Computed values

rev-vdW-DF2 run on reaction CH3NC(CH3)NCH* + O* → CH3NC(CH3)NC* + OH* on the Ru(10-15) surface (remark: this method missed its lab check) finished: activation barrier with respect to the separately adsorbed reactants = 1.33 eV
optB88-vdW//rev-vdW-DF2 run on reaction Rh(acac)(CO)2* + O* → Rh(acac)(CO)* + CO2* on Rh(111) precovered with 7.6 O per nm², 1.57 nm² cell, acac: acetylacetonate (remark: the same calculation in rev-vdW-DF2 missed its lab check on clean surfaces' barriers; the layer rearranges into a higher form than its reference, and a lower one may exist; the search may have missed a lower arrangement of the layer; the barrier may be too low, as DFT didn't follow the whole path; DFT didn't follow the whole path) finished: activation barrier with respect to the separately adsorbed reactants = 0.92 eV
r2SCAN+rVV10//rev-vdW-DF2 run on reaction Ir(Me-amd)* + O* → Ir(CH3NC(CH3)NCH2)* + OH* on Ir(111), Me-amd: N,N'-dimethylacetamidinate (remark: the same calculation in rev-vdW-DF2 missed its lab check) finished: activation barrier with respect to the separately adsorbed reactants = 1.45 eV
rev-vdW-DF2 run on C6H6(a) + O(a) → cyclo[CCHCHCHCHCH](a) + OH(a) step on the Mo(110) slab (remark: this method missed its lab check) finished: activation barrier with respect to the separately adsorbed reactants = 1.49 eV
rev-vdW-DF2 run on reaction Ni(CO)4* + O* → Ni(CO)3* + CO2* on the Ni(111) surface (remark: this method missed its lab check; the barrier may be far too high, as the path may not begin at the reactant's lowest pose; only an estimate, as no saddle converged; a reactant or product has no intact minimum) finished: activation barrier with respect to the separately adsorbed reactants = 0.96 eV
RPBE//rev-vdW-DF2 run on H2(ads) + F(ads) → HF(ads) + H(ads) on N/Ti-terminated TiN(100) (remark: freeing the products takes more than this barrier; DFT didn't follow the whole path; a reactant or product has no intact minimum) finished: activation barrier with respect to the separately adsorbed reactants = 1.50 eV
optB88-vdW//rev-vdW-DF2 run on reaction TaH3Cp2* + H* → TaH2Cp2* + H2* on Si-terminated TaSi2(10-12) (remark: the same calculation in rev-vdW-DF2 missed its lab check) finished: activation barrier with respect to the separately adsorbed reactants = 0.98 eV
rev-vdW-DF2 run on Mo(OH)Cl4* + H* → MoCl4* + H2O* on the Si-terminated (10-11) surface of hexagonal MoSi2 (remark: this method missed its lab check; the surface itself rearranges; the saddle is only one stage's, and another may be higher; DFT didn't follow the whole path) finished: activation barrier with respect to the separately adsorbed reactants = 1.92 eV